Calculated properties

crystal; space group; system; method; remark; work function [eV]
Se1 Te2 Y3; I4/mmm; (110)-oriented surface, 8.9 Å thick film; GAM; -; 2.77
Nb1 Ni1 Sn1; F-43m; (110)-oriented surface, 12.6 Å thick film; LDA; -; 4.58
Ca1 Sc4 Zn5; P4/mmm; (110)-oriented surface, 9.5 Å thick film; r2SCAN; -; 3.68
S2 Se4 Sn2 Zr1; -; P incorporated on the Se sublattice (site 4 of 4) in a sheet, 1 out of 12; MS2; doubtful; 6.28
FeNi2; Cmcm; (001) surface, 8.7 Å film; PBEsol; -; 4.82
Mo1 Se1 Te3 Ti1; C2/m; two-dimensional (2D) nanosheet, 1 monolayer; r2SCAN+rVV10; doubtful; 5.25
BaZn2Al5; Immm; (100) surface, 6.3 Å film; PBEsol; -; 3.86
CaMgYZn; -; (110) film, about 10 Å thick; r2SCAN; -; 3.19
Co1 In8; P-62m; (10-10)-oriented surface, 13.5 Å thick film; r2SCAN; -; 4.09
NbMo3S4Se4; -; sheet; r2SCAN; -; 5.76
Zr2ZnC; -; (001) film, about 9 Å thick (on the ordered crystal's own axes); PBEsol; -; 3.85
Ca3Zn2Si4; C2/m; (010) surface, 6.1 Å film; HSE06; doubtful: the k-mesh, or the interpolation on it, may be too coarse; 3.74